Calculated properties

formula, symmetry, case, method, remark, result
AlPt2Y, R-3m, "Al_Pt (q = 0) center, 32-atom simulation cell", optB86b-vdW, -, density of electronic states g(E) within roughly 0.4 eV on either side of the Fermi level 0.479 states/eV per atom
TiAlCuS4, Imma, "Ti_Al (q = 0) center, 28-atom host supercell, chemical potentials taken from the elemental phases", HSE, doubtful: it includes the strain energy of another functional's geometry, defect formation enthalpy ΔHf -0.90 eV
Hf6GaSb2, P-62m, -, BEEF-vdW, -, enthalpy of formation -0.45 eV atom⁻¹
AlBaLiF6, P312, "V_F (q = 0) center, 27-atom host supercell, chemical potentials taken from the elemental phases", SevenNet-l3i5+D3(BJ) (machine-learned potential), -, defect formation enthalpy ΔHf 6.10 eV
MnNa2P2O7, P-1, "Mg_Na center (5-fold site), site fraction 1/8", r2SCAN+rVV10, -, net μ_spin per cell 19 Bohr magnetons; largest single-site spin moment (m_max) 4.419 Bohr magnetons
BiSc2SbO8, Cmmm, -, TM, doubtful: it includes the strain energy of another functional's geometry, enthalpy of formation -2.29 eV atom⁻¹
PbSnIn2Pt4Ba4Ge8, I4mm, -, HSE, -, atomic volume 23.6 A^3/atom
Ba2Pd4AuSn3, P-4m2, -, HSE, -, density of electronic states g(E) within roughly 0.4 eV on either side of the Fermi level 0.442 states/eV per atom
Bi2SnBa, -, "film, in (001) orientation,, slab thickness of about 9 Å, indexed in the ordered cell, Bi atoms nearest the surface replaced with P", rev-vdW-DF2, "doubtful: the cells may differ in a second way, such as a distortion that only some of them made, so their differences needn't come from the stated change", density of electronic states g(E) within roughly 0.2 eV on either side of the Fermi level 0.609 states/eV per atom
ZnAgCr4Te2Se6, R3m, -, HISS, -, calculated band gap Eg 0.00 eV
NbLiO2, P63/mmc, "Ru_Li center, site fraction 1/8", r²SCAN, -, net μ_spin per cell 1 Bohr magnetons; largest single-site spin moment (m_max) 0.685 Bohr magnetons
Ga4AsBi3, P-43m, "neutral Bi-on-As antisite, 32-atom cell", r2SCAN+SOC, -, density of electronic states g(E) within roughly 0.4 eV on either side of the Fermi level 0.089 states/eV per atom
Rh8LaMg3, Cm, "Mg_Rh (q = 0) center (site 4 of 4), 36-atom host supercell, chemical potentials taken from the elemental phases", r²SCAN, -, defect formation enthalpy ΔHf -0.25 eV
HfTiN2, R-3m, "Se substituting for N, 1 in 14", HSE, -, substitutional energy 4.33 eV
AlYO3, Pnma, "Ge_O center (5-fold site), site fraction 1/24", r2SCAN+D3(BJ)-ATM, doubtful: it includes the strain energy of another functional's geometry, substitutional energy 13.21 eV
NbK3Se2Te2, Fmm2, "(110) face, film thickness 20.2 Å", WC, -, electron affinity 3.61 eV